First-principles data

According to DFT-r2SCAN, Heusler Fe$_{2}$VSn has a Fermi-level DOS projected onto Fe 3d orbitals (per eV per Fe atom) of 0.58, a Fermi-level DOS projected onto V 3d orbitals (per eV per V atom) of 0.49, a Fermi-level DOS projected onto Sn 5s orbitals (per eV per Sn atom) of 0.010 and a Fermi-level DOS projected onto Sn 5p orbitals (per eV per Sn atom) of 0.12.
At the DFT-r2SCAN level, Zr2Ni3AuAl2 (space group P3m1) shows a Fermi-level DOS projected onto Zr 4d orbitals (per eV per Zr atom) of 0.46, a Fermi-level DOS projected onto Ni 3d orbitals (per eV per Ni atom) of 0.21, a Fermi-level DOS projected onto Au 5d orbitals (per eV per Au atom) of 0.047 and a Fermi-level DOS projected onto Al 3p orbitals (per eV per Al atom) of 0.20.
At the DFT-r2SCAN level, Sc4AuC2Bi (space group P-6m2) shows a Fermi-level DOS projected onto Sc 3d orbitals (per eV per Sc atom) of 0.52, a Fermi-level DOS projected onto Au 5d orbitals (per eV per Au atom) of 0.053, a Fermi-level DOS projected onto C 2p orbitals (per eV per C atom) of 0.057, a Fermi-level DOS projected onto Bi 6s orbitals (per eV per Bi atom) of 0.014 and a Fermi-level DOS projected onto Bi 6p orbitals (per eV per Bi atom) of 0.31.
According to r2SCAN+U, hollandite-type AgMn$_{4}$O$_{8}$ has a Fermi-level DOS projected onto Ag 4d orbitals (per eV per Ag atom) of 0.061, a Fermi-level DOS projected onto Mn 3d orbitals (per eV per Mn atom) of 0.58 and a Fermi-level DOS projected onto O 2p orbitals (per eV per O atom) of 0.20.
According to DFT-r2SCAN, Sr$_{2}$Cu$_{4}$InGa$_{3}$ (space group P$\bar{4}$m2, no. 115) has a Fermi-level DOS projected onto Sr 4d orbitals (per eV per Sr atom) of 0.56, a Fermi-level DOS projected onto Cu 3d orbitals (per eV per Cu atom) of 0.11, a Fermi-level DOS projected onto In 5s orbitals (per eV per In atom) of 0.050, a Fermi-level DOS projected onto In 5p orbitals (per eV per In atom) of 0.47, a Fermi-level DOS projected onto Ga 4s orbitals (per eV per Ga atom) of 0.046 and a Fermi-level DOS projected onto Ga 4p orbitals (per eV per Ga atom) of 0.64.
According to DFT-r2SCAN, CaZnIn$_{5}$ (space group P4/mmm, no. 123) has a Fermi-level DOS projected onto Ca 3d orbitals (per eV per Ca atom) of 0.31, a Fermi-level DOS projected onto Zn 3d orbitals (per eV per Zn atom) of 0.014, a Fermi-level DOS projected onto In 5s orbitals (per eV per In atom) of 0.10 and a Fermi-level DOS projected onto In 5p orbitals (per eV per In atom) of 0.29.
At the DFT-r2SCAN level, Zr$_{4}$GeC$_{2}$Sb (space group P$\bar{6}$m2, no. 187) shows a Fermi-level DOS projected onto Zr 4d orbitals (per eV per Zr atom) of 0.60, a Fermi-level DOS projected onto Ge 4s orbitals (per eV per Ge atom) of 0.021, a Fermi-level DOS projected onto Ge 4p orbitals (per eV per Ge atom) of 0.35, a Fermi-level DOS projected onto C 2p orbitals (per eV per C atom) of 0.088, a Fermi-level DOS projected onto Sb 5s orbitals (per eV per Sb atom) of 0.029 and a Fermi-level DOS projected onto Sb 5p orbitals (per eV per Sb atom) of 0.68.
According to r2SCAN+rVV10, CsKReS4 (space group P21/m) has a Fermi-level DOS projected onto Re 5d orbitals (per eV per Re atom) of 1.29 and a Fermi-level DOS projected onto S 3p orbitals (per eV per S atom) of 0.38.